First-principles data

LiRuO3 (space group R-3c) / r2SCAN-L (remark: doubtful: a missing or small moment may come from starting with too little spin, or none) / density of states within about 0.4 eV of the Fermi energy 0.648 states/eV per atom
Ti2NbSi2 (space group P4/mbm) / revTPSS / density of states within about 0.4 eV of the Fermi energy 0.507 states/eV per atom
ordered W0.75Mo0.25Ge0.25Si1.75 (space group Imm2) / PBEsol / density of states within about 0.4 eV of the Fermi energy 0.143 states/eV per atom
CaMg4Ir (space group Pmma), Mn dopant on an Ir site (MnIr), 1 out of 4 / r²SCAN / density of states within about 0.4 eV of the Fermi energy 0.519 states/eV per atom / degree of spin polarisation around EF -5.89 % / net spin magnetization integrated over the cell 3.532 Bohr magnetons / max. atomic spin moment ms 4.127 Bohr magnetons
MoCoGe4 (space group Pmc21) / LDA / density of states within about 0.4 eV of the Fermi energy 0.436 states/eV per atom
SiBi3O7 (space group C2221) / PBEsol / density of states within about 0.4 eV of the Fermi energy 0.282 states/eV per atom
CaIr2RhAl4 (space group R-3m), Ru substituting for Ir, 25% Ru / HSE06 / density of states within about 0.4 eV of the Fermi energy 0.184 states/eV per atom
BaIr2O6 (space group P-31m), neutral O-site vacancy (VO), 27 atoms/cell / PBEsol / density of states within about 0.4 eV of the Fermi energy 0.609 states/eV per atom
ZrPd3Ge2 (space group Pmc21), Bi dopant on a Ge site (BiGe) (next to 8 Pd and 1 Zr), 1 out of 8 / HSE06 / density of states within about 0.4 eV of the Fermi energy 0.371 states/eV per atom
Hf12Al3Sn (space group P4/mmm), neutral Hf-site vacancy (VHf) (site 4 of 5), 32 atoms/cell / r²SCAN / density of states within about 0.4 eV of the Fermi energy 0.843 states/eV per atom
Zr2TiVTe8 (space group C2/m) / r2SCAN+D3(BJ) / density of states within about 0.4 eV of the Fermi energy 0.395 states/eV per atom / degree of spin polarisation around EF 37.74 % / max. atomic spin moment ms 1.782 Bohr magnetons
MnCoAl12 (space group Amm2), neutral Al vacancy (next to 10 Al and 1 Mn), 42-atom cell / r2SCAN+rVV10 / density of states within about 0.4 eV of the Fermi energy 0.301 states/eV per atom
full-Heusler MnCo2Ge, Ru dopant on a Ge site (RuGe), 1 out of 8 / PBEsol / density of states within about 0.4 eV of the Fermi energy 0.566 states/eV per atom / degree of spin polarisation around EF 23.18 % / net spin magnetization integrated over the cell 43.07 Bohr magnetons / max. atomic spin moment ms 3.013 Bohr magnetons
LiTl2TiCl6 (space group R-3), In dopant on a Tl site (InTl), 1 out of 8 / OFR2 / density of states within about 0.4 eV of the Fermi energy 0.403 states/eV per atom / degree of spin polarisation around EF 99.95 % / net spin magnetization integrated over the cell 4 Bohr magnetons / max. atomic spin moment ms 0.887 Bohr magnetons
Mo3RuN4 (space group P-6m2), Mn dopant on a Mo site (MnMo) (site 4 of 4), 16.7% Mn doping / PBEsol / density of states within about 0.4 eV of the Fermi energy 0.586 states/eV per atom / degree of spin polarisation around EF 9.02 % / net spin magnetization integrated over the cell 2.203 Bohr magnetons / max. atomic spin moment ms 2.135 Bohr magnetons
ZrPt3S2Se6 (space group P3m1), neutral Pt-site vacancy (VPt) (site 2 of 3), 36 atoms/cell / r2SCAN+D3(BJ) / density of states within about 0.4 eV of the Fermi energy 0.326 states/eV per atom
ZrTi4Pt (space group Cmmm) / r²SCAN / density of states within about 0.4 eV of the Fermi energy 1.155 states/eV per atom / energy relative to the composition-weighted average of Ti5Pt and Zr5Pt in their Cmmm forms 2.668 meV atom⁻¹
D03 Fe3Al / PBEsol / density of states within about 0.4 eV of the Fermi energy 1.044 states/eV per atom / degree of spin polarisation around EF -20.29 % / max. atomic spin moment ms 2.329 Bohr magnetons [experimental value: ordered moment = 2.14 μB (D03, for Fe, the other Fe site, not Fe1)]
Pd2AgAuSb8 (space group I4/mmm) / PBEsol / density of states within about 0.4 eV of the Fermi energy 0.400 states/eV per atom / frequency of the highest optical mode at Γ in the computed cell 148.1 cm⁻¹ / energy relative to the composition-weighted average of PdAuSb4 and PdAgSb4 in their P4/mmm forms 0.552 meV atom⁻¹
V4AuCuC2 (space group P-6m2), neutral vanadium-site vacancy (v_{V}) (site 2 of 2), 32 atoms/cell / vdW-DF3-opt1 / density of states within about 0.4 eV of the Fermi energy 0.755 states/eV per atom
Sc3FeC3 (space group Cmcm), Os dopant on a Fe site (OsFe), 1 out of 4 / r²SCAN / density of states within about 0.4 eV of the Fermi energy 0.451 states/eV per atom / degree of spin polarisation around EF 0.78 % / net spin magnetization integrated over the cell 3.275 Bohr magnetons / max. atomic spin moment ms 1.536 Bohr magnetons
CaMgGa2 (space group P4/mmm), Al dopant on a Mg site (AlMg), 1 out of 8 / r2SCAN+D3(BJ)-ATM / density of states within about 0.4 eV of the Fermi energy 0.303 states/eV per atom
MgTiCu4In2 (space group P4/mmm), neutral In-site vacancy (VIn) (site 1 of 2), 32 atoms/cell / PBEsol / density of states within about 0.4 eV of the Fermi energy 0.391 states/eV per atom
Au9Ga2Bi (space group P6/mmm), Si substituting for Ga, 1 in 6 / HSE06 / density of states within about 0.4 eV of the Fermi energy 0.239 states/eV per atom